Computed values

Within DD-RSH-CAM with spin-orbit coupling, SrGa2As2 in P2/m is found to have a theoretical minimum direct energy gap less the fundamental gap with the dielectric-dependent range-separated hybrid DD-RSH-CAM of 0.00 eV.

Within DD-RSH-CAM with spin-orbit coupling, Rb2ZnSnTe4 in I-42m is found to have a theoretical minimum direct energy gap less the fundamental gap with the dielectric-dependent range-separated hybrid DD-RSH-CAM of 0.55 eV.